Simulation summary

At the r2SCAN molecular dynamics level, the recoil ejection of GeCl2 from the surface of initially bare Ge(100), with buckled dimers (p(2×2)), then modified (added Cl: 12.5 per nm²) (kick along the outward normal to the group GeCl2 as a whole, which has 2 Ge-Ge bonds to the surface and whose Ge lies 1.46 Å below the highest atom, 1.28 nm² cell at 0 K) (remark: not checked against measurements) shows an outward kinetic energy left to the GeCl2 once it has escaped (estimated after a recoil of 3.313 eV) of 0.07 eV and an outward kinetic energy left to the GeCl2 once it has escaped (estimated after a recoil of 3.495 eV) of 0.28 eV.